monoclinic hafnium dioxide, N at the O position (N_O), charge +2, spin 1/2, on the O site with 3 Hf at a mean 2.08 Å, about C1 symmetry, nucleus: O with 3 Hf at 2.06 to 2.15 Å, 2.6 Å from the atom with the most spin / DD-PBE0 on HSE06 geometries (remark: the sign means little, as η is near 1) / ¹⁷O CQ: 0.77 MHz
non-crystalline In-Zn oxide of metal composition In:Zn = 1:3, Zn atom (neighbours O at 1.93, 1.95 and 1.97 Å; H at 1.61 Å; nearest metal Zn at 2.60 Å; 1.61 Å from the defect) at interstitial H (charge -1; as H on metal; nearest metals Zn at 1.6 Å, Zn at 1.9 Å, In at 2.7 Å, Zn at 2.9 Å and Zn at 2.9 Å) / LAK ΔSCF on r²SCAN geometries (remark: not checked against measurements; a learned potential made the glass; usually not the lowest form at this charge; includes a lasting rearrangement of the glass; without the cell's charged background, about 0.2 eV higher per unit of positive charge) / Zn 2p core-level shift (CLS) from the mean Zn binding energy in the pristine film: 0.01 eV